Crystal  Space group  Case  Theory  Result
BaCu14O8  C2/c, #15  -  r2SCAN+U  density 5.86 g/cm³; energy above competing phases 17 meV/atom
H6Mg2Ti  P-3m1, #164  -  r²SCAN  chroma C* 11; lightness L* 60; redness a* 6; yellowness b* 9; least plasma energy over polarisations 0.19 eV; ratio of the second-greatest to the greatest of the three principal plasma energies 0.86
B8Hf3Mg  P6/mmm, #191  -  r²SCAN  volume 10 Å³ per atom
HgTiO3  R3c  -  r²SCAN  static permittivity 68
SrTe3Y2  P6_3/mmc, #194  start: r²SCAN  G0W0@r2SCAN  lifetime of electrons at 2 eV by G0W0 3.1 fs; inelastic mean free path of electrons at 2 eV by G0W0 0.8 nm; inelastic mean free path of electrons at 5 eV by G0W0 0.4 nm
CsCu2NbTe4  C2, #5  -  r2SCAN+rVV10  net moment 0.0 μB per atom
AuGaTe2  Ibam, #72  -  HSE  calculated least direct gap 1.22 eV; density 6.73 g/cm³; energy above competing phases -30 meV/atom
CaPo  Fm-3m  -  HSE  volume 35 Å³ per atom